Simulation summary

Task: estimate the SCAN result for the ordered CdS₀.₆Se₀.₄(112̄0) surface (R3m) (4.2 Å film).
Answer: electron affinity (EA) 3.73 eV

Q: What does HSE06@PBE give for a 2D sheet of SnPtSSe₃ (Pm) (1 layer) (remark: doubtful: the k-points may have missed a band edge, or a crossing of bands)?
A: The electron affinity (EA) is 4.40 eV.

Task: estimate the PBE+D3(BJ) result for a 2D sheet of PbTiBr₆ (R3) (2 layers) (remark: doubtful).
Answer: electron affinity (EA) 5.41 eV

Task: estimate the PBEsol+D3(BJ) result for a sheet of Sn2S3Se (Pmc21) (1 layer) (remark: doubtful).
Answer: electron affinity (EA) 5.10 eV

Q: What does DFT-LDA give for a 2D sheet of ZrSSe (P3m1) (1 layer) (remark: doubtful)?
A: The electron affinity (EA) is 5.42 eV.

Task: estimate the PBE+D3(BJ) result for a 2D sheet of β-gallium selenide (P6₃/mmc) (3 layers).
Answer: electron affinity (EA) 4.01 eV
Experimentally, GaSe (phase not stated) has an electron affinity of 3.35 eV.

Q: What does r2SCAN+rVV10 give for a sheet of BiSbSeTe2 (P21/m) (1 layer)?
A: The electron affinity (EA) is 4.33 eV.

Q: What does HSE06@PBE give for the BaAg₂S₂(112̄0) surface (P3̄m1) (6.6 Å film)?
A: The electron affinity (EA) is 2.62 eV.

Task: estimate the DFT (PBE) result for the ordered AlP₀.₅As₀.₅(112̄0) surface (R3m) (11.8 Å film).
Answer: electron affinity (EA) 4.42 eV

Task: estimate the HSEsol result for the Zn₃SSe₂(101̄0) surface (P6₃mc) (6.9 Å film).
Answer: electron affinity (EA) 3.56 eV

Q: What does WC give for the (001) surface plane of rutile (titanium dioxide) (5.9 Å film)?
A: The electron affinity (EA) is 4.25 eV.
As measured, TiO2 (rutile, P42/mnm) has an electron affinity of 4 eV.

Task: estimate the DFT (PBEsol) result for the KNaSe(110) surface (F4̄3m) (10.3 Å film).
Answer: electron affinity (EA) 1.94 eV

Task: estimate the HSE06@PBE result for the MgHgZnTe₃(112̄0) surface (P3m1) (9.0 Å film).
Answer: electron affinity (EA) 3.56 eV

Task: estimate the PBE+D3(BJ) result for the SiCO₄(110) surface (C222₁) (13.3 Å film).
Answer: electron affinity (EA) 5.27 eV

Q: What does RPBE give for the (11-20) surface of Zn3SeTe2 (P3m1) (8.4 Å film)?
A: The electron affinity (EA) is 3.27 eV.

Q: What does DFT (PBE) give for the (010) surface of monoclinic Ga2S3 (Cc) (12.8 Å film)?
A: The electron affinity (EA) is 3.85 eV.

Task: estimate the DFT (PBEsol) result for the (010) surface of Ta2O5 (Pmmn) (13.0 Å film).
Answer: electron affinity (EA) 4.75 eV
Measurements on Ta2O5 (phase not stated) find an electron affinity of 3.3 eV.

Task: estimate the DFT (PBE) result for the CuPt-type In₀.₅Al₀.₅P(112̄0) surface (8.1 Å film).
Answer: electron affinity (EA) 4.02 eV

Task: estimate the RPBE result for the (11-20) surface of In2AlNP2 (P3m1) (7.7 Å film).
Answer: electron affinity (EA) 4.23 eV

Task: estimate the DFT (PBEsol) result for the SnGe₂(112̄0) surface (P3m1) (6.3 Å film, hydrogen-capped).
Answer: electron affinity (EA) 3.65 eV

Q: What does DFT (PBE) give for the (110) surface plane of zirconium nitride fluoride (ZrNF) (F4̄3m) (3.6 Å film)?
A: The electron affinity (EA) is 2.08 eV.

Task: estimate the SCAN result for the ordered In₀.₅Ga₀.₅Sb(112̄0) surface (P3m1) (9.1 Å film).
Answer: electron affinity (EA) 3.91 eV

Task: estimate the HSE06 hybrid DFT result for the Zn₂AsBr(112̄0) surface (R3m) (8.1 Å film).
Answer: electron affinity (EA) 3.59 eV

Q: What does DFT (PBEsol) give for the ordered In₀.₂₅Al₀.₇₅N(010) surface (Cm) (8.0 Å film)?
A: The electron affinity (EA) is 3.86 eV.

Q: What does DFT (PBEsol) give for the GaInAsSb(112̄0) surface (R3m) (8.8 Å film)?
A: The electron affinity (EA) is 3.83 eV.

Task: estimate the HSEsol result for the (100) surface plane of zirconium germanate (ZrGeO₄) (I4̄m2) (3.9 Å film).
Answer: electron affinity (EA) 4.23 eV

Task: estimate the PBE0@PBE result for the SrMg₂N₂(112̄0) surface (P3̄m1) (7.3 Å film).
Answer: electron affinity (EA) 2.21 eV

Q: What does PBE0@PBE give for the (11-20) surface of MgCdTe2 (P3m1) (6.9 Å film)?
A: The electron affinity (EA) is 2.80 eV.

Q: What does DFT (PBEsol) give for the (010) surface plane of silver(III) oxide (Ag₂O₃) (Fdd2) (12.8 Å film)?
A: The electron affinity (EA) is 6.44 eV.

Task: estimate the BLYP result for the (010) surface plane of magnesium metavanadate (MgV₂O₆) (C2/m) (6.9 Å film).
Answer: electron affinity (EA) 4.69 eV

Q: What does HSE06@PBE give for a (001) film of LiF (about 10 Å thick)?
A: The electron affinity (EA) is 0.71 eV.

Task: estimate the DFT (PBEsol) result for the ordered PbS₀.₅Se₀.₅(110) surface (P4/mmm) (12.0 Å film).
Answer: electron affinity (EA) 3.45 eV